Within r²SCAN+rVV10, orthorhombic NaGaCl$_4$ (#19) is found to have an electron effective mass of 0.59 m₀.

Within r²SCAN+rVV10, trigonal RbPbNpCl$_6$ (#163) is found to have a volume of 35 Å^3/atom.

monoclinic Ti$_3$C$_2$ (#12) was studied in DFT (r2SCAN), where its real part of the dielectric function at 633 nm equals 3.3 and its imaginary dielectric function ε$_2$(633 nm) equals 16.

Within r²SCAN+rVV10, Ca3In3SnBi2 (P-62m) is found to have a formation energy of -0.5 eV/atom.